Computed values

low-density amorphous InGaZnO<sub>4</sub> (5.53 g/cm³), In atom (bonded to 4 O and 1 H; to 5 O without the defect; 2.45 Å from the defect) at an O vacancy holding two H (charge 0; as two H on metals; the missing O was bonded to 4 In; nearest metals In at 2.1 Å, In at 2.3 Å, In at 2.3 Å, In at 2.5 Å and Zn at 3.5 Å) by r²SCAN (remark: such values missed their lab check, which had only other elements; a learned potential made the glass; the structure isn't a minimum in HSE06; the sign means little, as η is near 1) => ¹¹⁵In NQCC (C_Q) -215 MHz, η<sub>Q</sub> 0.92